Simulation summary

When TlIn₄I₅ (space group Immm) is calculated with DFT (LDA), the ΔHf is -0.8 eV atom⁻¹.